Task: estimate the r2SCAN result for InAsO3 in Pnma, No. 62.
Answer: ρ_calc 6.30 g/cc, energy relative to competing phases 43 meV/atom and E_coh per atom 4.27 eV per atom

Task: estimate the rev-vdW-DF2 result for Mo3Te3S in R-3, No. 148.
Answer: ρ_calc 6.97 g/cc, energy relative to competing phases 40 meV/atom and density of states at the Fermi level 0.78 per eV per atom